Calculated properties

Compound	Case	Theory	d_min(O_ads-Ti_surf) [Å]	Largest-magnitude change in W-C bond length on adsorption (signed) [Å]	Largest-magnitude change in C-O bond length on adsorption (signed) [Å]
W(CO)6 on the rutile TiO2 (110) surface, bare	coverage 0.87 per nm², intact	r2SCAN+rVV10	2.53	0.014	0.010